According to r2SCAN+U+rVV10, CrVF7 in C2221 has an average volume per atom of 11.2 Å^3/atom.

At the r²SCAN level, CrRu$_{4}$ in R$\bar{3}$m, #166 shows a net spin moment of 0.00 μB/atom.